Computed values

vapor-phase conversion of MoH₂(O)Cl₂ and BH₃ into MoH₃(O)Cl and BH₂Cl by exchange of ligands
functional: r2SCAN-D4//ωB97X-D3(BJ)
remark: not checked against measurements
enthalpy change from reactants to products at 298 K: -4.8 kJ/mol

Cl-terminated Si(111) (one Cl per surface Si atom), one impact of a neutral 25 eV Ar atom, incident along the normal, on a line that passes 1.72 Å from Cl 2.1 Å above the top and 1.72 Å from Si at the top, slab at 0 K, depths below the host's highest atom, negative above it
functional: r2SCAN molecular dynamics
remark: one trajectory, not a mean
projectile kinetic energy Ek at time 210.6 fs: 2.59 eV